Computed values

Q: What does DFT-HSE06 give for N substituting for O neighboring Ti substituting for Hf in monoclinic HfO2 (charge 0, spin 1/2, on the O site with 3 Hf at a mean 2.08 Å, about C1 symmetry, nucleus: Hf with 6 O at 2.04 to 2.24 Å and 1 N at 2.16 Å, 2.16 Å from the atom with the most spin) (remark: hardly checked against measurements for such a metal; this charge is never the stable one; the isotropic part lacks core polarization)?
A: The ¹⁷⁷Hf A-tensor eigenvalue of smallest magnitude is -15.9 MHz, the ¹⁷⁷Hf A-tensor eigenvalue of intermediate magnitude is -19.2 MHz and the principal component of A(¹⁷⁷Hf) with the largest absolute value is -20.2 MHz.